1. Y4PtIn3, (110) film, about 10 Å thick (on the ordered crystal's own axes): HISS theoretical band-gap energy 0.0 eV
2. CmPd3 (111) surface (space group Pm-3m), 7.1 Å film: PBEsol (remark: not the ground state) magnetization M 1.8 μB per atom
3. CaYPt2 (space group Fm-3m), platinum-site iridium (Ir_Pt), 1 in 16: PBEsol average DOS within approximately ±0.4 eV of the Fermi level 0.409 states/eV per atom
4. h-WO3 (space group P6/mmm), tungsten-site hafnium (Hf_W), 16.7% Hf: HSE06 (remark: doubtful: the moment doesn't fit the electron count, so bands are partly filled on this k-mesh) theoretical width of the largest electronic gap close to EF 1.414 eV, theoretical electronic gap between occupied and empty levels 0.000 eV, net magnetic moment of the simulation cell (spin only) 0.998 Bohr magnetons, highest spin moment of any atom 0.217 Bohr magnetons; vs experimental value: WO3 (hexagonal, P6/mmm): optical gap 3.17 eV (nanostructure, hydrothermal nanosheet film grown with 20% ethanol, UV-Vis Tauc plot)